First-principles data

Compound & Symmetry & System & Functional & Remark & Isotropic hyperfine coupling constant a_iso of ⁹⁵Mo [MHz] & Molybdenum-95 axial hyperfine coupling b (A∥ = a + 2b) [MHz] \\
\hline
bixbyite In2O3 & Ia-3 & Ga on In's site next to Mo on In's site, charge +1, spin 1, on the In site with 6 O at a mean 2.18 Å and the In site with 6 O at a mean 2.19 Å, about C1 symmetry, nucleus: Mo with 6 O at 2.00 to 2.17 Å, part of the defect and with the most spin & DD-PBE0 on HSE06 geometries & transition-metal guests' couplings missed their lab check; the orbital term is left out, and may be large & 85.8 & -10.2 \\
rutile O₂Sn & P4₂/mnm & Mo-on-Sn substitution (Mo(Sn)), charge 0, spin 1, about C2h symmetry, nucleus: Mo with 6 O at 2.01 to 2.06 Å, part of the defect and with the most spin & DD-PBE0 on HSE06 geometries & transition-metal guests' couplings missed their lab check; the orbital term is left out, and may be large & 81.0 & -14.4 \\